We ran r²SCAN molecular dynamics on the recoil ejection of HfCl from the surface of hydroxylated monoclinic HfO2(001), with 7.6 bridging OH per nm², then modified (OH replaced by Cl: 1.9 per nm²) (centre-of-mass kick of 20.37 eV on HfCl along the outward normal, anchored by 5 Hf-O bonds, Hf 2.25 Å under the highest atom, 1.06 nm² cell, 0 K, one trajectory, fragment defined as the kicked atoms plus attached ligands, excluding any that came off) (remark: may be off, as the trajectory didn't conserve energy well) and found that its μ of the departing fragment within its integration spheres at 13.3 fs is 0.00 Bohr magnetons, its μ of the departing fragment within its integration spheres at 25.3 fs is 0.00 Bohr magnetons, its μ of the departing fragment within its integration spheres at 40.3 fs is 0.00 Bohr magnetons, its μ of the departing fragment within its integration spheres at 56.8 fs is 0.00 Bohr magnetons, its μ of the departing fragment within its integration spheres at 74.8 fs is 0.00 Bohr magnetons and its μ of the departing fragment within its integration spheres at 95.8 fs is 0.00 Bohr magnetons.